Computed values

DFT (r2SCAN) run on TiMo2Al2 in P4/mbm finished: a = 6.753 angstrom, c lattice constant = 3.391 angstrom, theoretical density = 6.309 g cm⁻³, mean nearest-neighbour (NN) spacing = 2.527 angstrom
rVV10 run on C3S2 in Cmce, P = 2 GPa finished: calculated band gap = 1.19 eV
DFT-PBEsol run on C4VMo7 in P3m1 finished: longitudinal sound speed in the polycrystalline material = 7.430 km s⁻¹, transverse acoustic velocity vT in polycrystalline form = 4.162 km s⁻¹, Debye temperature from elastic wave velocities = 601.5 K
AM05 run on NaAlSnTeSe3 in P1 finished: average volume per atom = 31.7 Å³ per atom
HISS run on RuNi2Ge3 in P4/mmm finished: near-Fermi-level density of states (DOS, window half-width ≈ 0.2 eV) = 0.184 states/eV per atom
DFT (r2SCAN) run on SrAlGaB2O7 in R3, +1.5% biaxial strain parallel to (0001) finished: calculated smallest direct gap = 4.913 eV
r2SCAN+D3(BJ)-ATM+SOC run on Be5SSe4 in R3m finished: effective mass of electrons = 0.35 mₑ
r2SCAN+D3(BJ) run on TeOSe in P21/m finished: calculated band gap = 1.54 eV
DFT (r2SCAN) run on HfTiO in P3m1, on the lattice of HfZrO finished: calculated band gap = 0.00 eV
DFT-PBEsol run on TiN in P-6m2 finished: lowest zone-center optical phonon frequency (negative if imaginary) = 509.8 cm^-1
rev-vdW-DF2 run on TaMoAuPt in Pmmm finished: lowest zone-center optical phonon frequency (negative if imaginary) = 77.21 cm^-1
rVV10 run on W2Ta2S7Se in P3m1 (remark: without LO-TO splitting) finished: highest phonon wavenumber at q = 0 (without LO–TO splitting) = 397 cm^-1